{"compound": "wurtzite CdTe", "space_group": "P63mc", "system": "(10-10) surface, 11.9 Å film", "method": "HSE06@PBE", "ionization potential (IP) [eV]": 5.67, "experiment": "CdTe (phase not stated): ionisation energy 5.78 eV (p-type, quoted as hole affinity)"}
{"compound": "HfSiO4", "space_group": "I41/amd", "system": "(110) surface, 4.7 Å film", "method": "PBE", "ionization potential (IP) [eV]": 7.88}
{"compound": "IrRu", "space_group": "C2/m, No. 12", "system": "(100) face, 17.5 Å thick film", "method": "PBEsol", "workfunction [eV]": 5.37}
{"compound": "HfTi2N3", "space_group": "I4/mmm", "method": "PBEsol", "wavenumber of the lowest-lying optical phonon at the Brillouin zone centre (negative if imaginary) [cm⁻¹]": 162.7}
{"compound": "Al3In5Ga2As10", "space_group": "Pm", "method": "SCAN", "remark": "doubtful: it includes the strain energy of another functional's geometry", "formation energy from the elements [eV/atom]": -0.40}
{"compound": "fergusonite lanthanum niobate", "method": "PBEsol", "arithmetic mean of the Voigt and Reuss shear moduli [GPa]": 53.51, "aggregate Young's modulus Y (VRH) [GPa]": 140.8, "νH": 0.316, "longitudinal sound speed in the polycrystalline material [km/s]": 5.739, "transverse sound velocity vt of the polycrystalline aggregate [km/s]": 2.979, "ΘD (elastic) [K]": 416.1}
{"compound": "ordered Na2S0.5Se0.5", "space_group": "P4/mmm, No. 123", "system": "(101) face, 7.7 Å thick film", "method": "LAK", "EA [eV]": 1.48}
{"compound": "Sn2NiCu5", "space_group": "Pmm2, No. 25", "system": "neutral vacancy on the tin sublattice (site 1 of 2), 32-site supercell", "method": "r²SCAN+rVV10", "electronic DOS in a window of about ±0.4 eV centered on the Fermi energy [states/eV per atom]": 0.381}